Simulation summary

[DFT (r2SCAN)] hexagonal N1 S1 Sc2 [P63/mmc, #194]: calculated electronic band gap = 0.00 eV
[hybrid DFT (HSE06)] Mg3Al2Sb4 [P-3m1]: calculated electronic band gap = 0.00 eV
[hybrid DFT (HSE06)] trigonal Ag1 Cs1 In2 Te4 [P3121, #152]: calculated electronic band gap = 1.05 eV
[DFT (r2SCAN)] monoclinic Hf5 N5 Ti1 [C2/m, #12]: calculated electronic band gap = 0.00 eV
[hybrid DFT (HSE06)] Fr2CsH3 [P-3m1]: calculated electronic band gap = 2.94 eV
[hybrid DFT (HSE06)] In7GaSe8 [P63mc]: calculated electronic band gap = 1.32 eV
[HSE06+D3] PtSn3S8 [P2/m]: calculated electronic band gap = 2.03 eV
[hybrid DFT (HSE06)] CsHTe [P4/nmm]: calculated electronic band gap = 2.52 eV
[hybrid DFT (HSE06)] monoclinic ordered HgAs0.5P1.5 [P21, #4]: calculated electronic band gap = 1.59 eV
[r²SCAN+rVV10] tetragonal Sb2 Zn1 [P43212, #96]: calculated electronic band gap = 0.41 eV
[hybrid DFT (HSE06)] DyGaI3Br [P21/c] (remark: 4f levels left out): calculated electronic band gap = 3.08 eV
[r²SCAN+U] monoclinic Ni1 O6 V2 [C2/c, #15]: calculated electronic band gap = 2.89 eV
[DFT (r2SCAN)] HfMnNi4Ga2 [R-3m]: calculated electronic band gap = 0.00 eV
[hybrid DFT (HSE06)] monoclinic As3 Ge3 Li1 [C2/m, #12]: calculated electronic band gap = 1.65 eV
[DD-r²SCANH with spin-orbit coupling] monoclinic Cs1 Cu3 Se2 [C2/m, #12]: calculated electronic band gap = 1.28 eV
[hybrid DFT (HSE06)] tetragonal Al5 Mn4 Si3 [P4mm, #99]: calculated electronic band gap = 0.00 eV
[DFT (r2SCAN)] tetragonal Al1 Be2 Cu1 S4 [I-4, #82]: calculated electronic band gap = 2.66 eV
[hybrid DFT (HSE06)] trigonal Br2 Ni1 Pt1 S2 [P-3m1, #164]: calculated electronic band gap = 1.63 eV
[hybrid DFT (HSE06)] rhombohedral O4 Pb1 Sr3 [R3m, #160]: calculated electronic band gap = 2.89 eV
[DD-r²SCANH with spin-orbit coupling] trigonal As1 Cl2 Ga1 Ge2 H2 [P3m1, #156]: calculated electronic band gap = 1.79 eV
[DFT-PBEsol] hexagonal Hg2 Ra1 Th1 Tl2 [P-6m2, #187]: calculated electronic band gap = 0.00 eV
[G0W0 with spin-orbit coupling] orthorhombic Hg1 K1 Sb1 Te3 [Pmn21, #31]: calculated electronic band gap = 1.69 eV
[r²SCAN+rVV10] orthorhombic K2 Te2 [Pbam, #55]: calculated electronic band gap = 0.49 eV
[r²SCAN+rVV10] monoclinic Ba1 O8 Sn1 W2 [P21, #4]: calculated electronic band gap = 3.32 eV
[hybrid DFT (HSE06)] monoclinic Sc1 Se2 [C2/m, #12]: calculated electronic band gap = 0.91 eV
[DD-r²SCANH with spin-orbit coupling] CsGaBr4 [Pnma]: calculated electronic band gap = 6.49 eV
[hybrid DFT (HSE06)] LiBF4 [Cmcm]: calculated electronic band gap = 11.49 eV
[DD-RSH-CAM] LiSc2F7 [I-4m2]: calculated electronic band gap = 13.16 eV
[DD-r²SCANH with spin-orbit coupling] InVO4 [Cmcm]: calculated electronic band gap = 5.85 eV
[DFT (r2SCAN)] In4Se5 [P-3m1]: calculated electronic band gap = 0.00 eV
[HSE06 with spin-orbit coupling] trigonal As2 Cd2 Mg1 [P-3m1, #164]: calculated electronic band gap = 0.48 eV
[hybrid DFT (HSE06)] cubic Be1 O1 [Fm-3m, #225]: calculated electronic band gap = 10.39 eV [observed: Be1 O1 (P63mc): band gap = 10.4 eV]